Computed values

Calculations on La3As2Bi (space group P-3m1, #164) with DFT (r2SCAN) yield an E_form of -1.65 eV per atom.
With PET-OMAD-S (machine-learned potential), we obtain for WAl (space group I41/amd, #141) an E_form of 0.01 eV per atom.
Calculations on WPt3 (space group Pm-3m, #221) with hybrid DFT (HSE06) yield an E_form of -0.02 eV per atom.
Calculations on Sr4N2HBr (space group R-3m) with DFT (r2SCAN) yield an E_form of -1.17 eV per atom.